Within the study of adsorption in BEEF-vdW (on RPBE's structures), the Au2AgPt2K(010) surface (Cmmm, no. 65) (slab: large) is found to have a BEEF-vdW uncertainty in the adsorption energy of OH of 0.17 eV.
the Al3Ni4Si(100) surface (P2_1, no. 4) was studied in the study of adsorption in BEEF-vdW (on RPBE's structures), where its BEEF-vdW uncertainty in the adsorption energy of OH equals 0.21 eV, its σ_BEEF-vdW(ΔE_ads(Cl)) equals 0.14 eV and its σ_BEEF-vdW(ΔE_ads(Cl) − ΔE_ads(OH)) equals 0.09 eV.